## amorphous InGaZnO₄ with a low mass density of 4.75 g cm⁻³, H atom (of a hydroxyl; nearest O at 0.980 and 1.85 Å; its O has Zn at 2.03 Å (which has 4 O), Zn at 2.09 Å (4 O), In at 2.15 Å (5 O)) at interstitial H (charge +1; as a hydroxyl; nearest metals Zn at 2.4 Å, In at 2.5 Å, Zn at 2.8 Å, Zn at 2.9 Å and Ga at 3.2 Å)
HSE06 on r2SCAN geometries results
remark: such values missed their lab check, which had only other elements; a learned potential made the glass; includes a lasting rearrangement of the glass
C_Q (e²qQ/h) of ²H: 0.252 MHz
quadrupolar asymmetry parameter η_Q: 0.06